First-principles data

monoclinic Sc3In2AlN6 in C2/m was studied in DFT (PBE), where its lattice constant a equals 13.85 Å, its lattice constant b equals 3.221 Å, its lattice constant c equals 6.375 Å, its density equals 5.678 g/cm³, its mean distance to the nearest neighbour equals 2.189 Å and its β of the conventional cell equals 102.0 °.